crystal; system; functional; breaking Mn–C bond length [angstrom]; MBO(Mn–C) for the breaking bond; breaking H–O bond length [angstrom]; MBO(H–O) for the breaking bond; distance between the Mn and O atoms of the bond being made [angstrom]; MBO(Mn···O) for the bond being formed
the transition state of the gas-phase protolysis MnCp2 + CH3C(O)OH → Mn(CH3C(O)O)Cp + CpH; sextet path; ωB97X-D3(BJ); 2.42; 0.71; 1.28; 0.41; 2.03; 0.40